Simulation summary

| Formula | Space group | Theory | Density [g/cm³] | Energy above competing phases [meV/atom] | Cohesive energy [eV/atom] |
|---|---|---|---|---|---|
| Mg₃Be₄Te₇ | #156 | r2SCAN+rVV10 | 4.85 | 91 | 3.37 |